Simulation summary

intermetallic CaTi₂Ir₂ (space group No. 139)
functional: r2SCAN meta-GGA
volume: 19.4 Å³/atom

Ge₂Te (space group No. 11)
functional: SCAN+rVV10
volume: 27.4 Å³/atom

intermetallic TaNb₂W₃ (space group No. 10)
functional: DFT (PBEsol)
volume: 16.4 Å³/atom

C₃NNb₂Ti₂ (space group No. 166)
functional: SevenNet-0 (machine-learned potential)
volume: 10.7 Å³/atom